{"compound": "pristine InP(110) surface", "system": "reaction Ti(NMe2)4 → Ti(NMe2)3* + NMe2* (dissociative adsorption), 1.47 nm² cell", "method": "ωB97M-V//r²SCAN+rVV10", "remark": "r2SCAN+rVV10 missed its lab check on barriers; a higher saddle may lie on the way; the saddle covers only a later part of the step; the saddle covers only part of the step; the saddle may be that of another motion", "backward reaction barrier [eV]": 0.07}
{"compound": "hydroxylated m-HfO2(-111) surface with 2.3 nm⁻² terminal and 2.3 nm⁻² bridging OH", "system": "reaction O-Mg(C5H5)* + H2O → O-Mg(OH)* + CpH (co-reactant's ligand exchange; following O-H* + MgCp2 → O-Mg(C5H5)* + CpH; the grafted Mg is bonded to two O and one OH of the surface), 1.31 nm² cell", "method": "HSE06-D3(BJ)//r²SCAN+rVV10", "remark": "r2SCAN+rVV10 missed its lab check on barriers; a higher saddle may lie on the way; the barrier may be largely the molecule's release from another site; the saddle covers only a later part of the step; the saddle covers only part of the step", "backward activation energy from the adsorbed product complex [eV]": 0.59}
{"compound": "a Si dangling bond (backed by two O and one Si) near the interface of SiO2 on Si(111)", "system": "1.4 Å into the amorphous SiO2 from interface 1, total charge 0, reaction: Si• + H2O → Si-OH + H", "method": "r2SCAN meta-GGA", "remark": "one path at one site in one model; the bonds that change differ from those named; the released atom ends up bonded, not free; an end point may not be fully relaxed; only one step of a longer route, starting from an intermediate; not checked against measurements", "activation energy for the reverse reaction, E_a,r [eV]": 0.67}
{"compound": "pristine GaN(10-10) surface", "system": "etch step *GaCl + Cl2(g) → *GaCl-Cl + Cl (on 1 N), where Cl is shared with Ga (Cl2 splitting its Cl-Cl bond; once the site has reacted with 1 Cl2), 0.99 nm² cell", "method": "r²SCAN+rVV10", "remark": "not checked against measurements; a barrierless path may exist; a higher saddle may lie on the way; a lower path may exist; other bonds change too; the product is barely a minimum; the product isn't quite the equation's; the saddle covers only a later part of the step; the saddle covers only part of the step", "backward reaction barrier [eV]": 0.03}
{"compound": "Si(100)-(2×1) surface with every surface dimer terminated by one Cl per atom", "system": "etch step Cl(g) → Cl (on its neighbour Si), with the surface's C-Si (the named bond) parted (the first reaction of Cl• near the C-Si dimer bond of (*Si)2(*SiCl)CCl; C in place of the reacting Si atom), 1.18 nm² cell", "method": "rev-vdW-DF2//r²SCAN+rVV10", "remark": "r2SCAN+rVV10 missed its lab check on barriers; another bond may react more easily; its electronic state is in doubt; semilocal DFT tends to lower or remove radicals' barriers; the etchant has already bound at the start; the saddle covers only part of the step; the saddle may be that of another motion", "backward reaction barrier [eV]": 1.81}
{"compound": "an O vacancy near the interface of amorphous HfO2 on amorphous InGaZn4O7", "system": "0.6 Å into the amorphous InGaZn4O7 from interface 1, total charge +1, reaction: H in the O vacancy → the vacancy + H on a nearby anion", "method": "HISS", "remark": "one path at one site in one model; the vacancy has moved by the end; not checked against measurements", "activation energy for the reverse reaction, E_a,r [eV]": 0.12, "total-energy change from initial to final state [eV]": 1.03}
{"compound": "clean bixbyite Y2O3(111)", "system": "ligand transfer O* + SO2Cl2 → O-SO2Cl* + Cl*, which hands Cl to a top Y atom (originally bonded to 5 O), 1.94 nm² cell", "method": "RPBE//r²SCAN+rVV10", "remark": "not checked against measurements; a barrierless path may exist; a higher saddle may lie on the way; the saddle covers only a later part of the step; the saddle covers only part of the step", "backward reaction barrier [eV]": 1.32}
{"compound": "Cl-treated α-Al2O3(0001) with 5.1 terminal Cl and 5.1 μ-OH per nm²", "system": "reaction O-H* + ZrCp(NMe2)3 → O-Zr(C5H5)(NMe2)2* + HNMe2 (first ligand exchange), 1.37 nm² cell", "method": "RPBE//r²SCAN+rVV10", "remark": "r2SCAN+rVV10 missed its lab check on barriers; a higher saddle may lie on the way; a lower path may exist; the saddle covers only a later part of the step; the saddle covers only part of the step", "reverse activation energy from an intermediate [eV]": 3.80}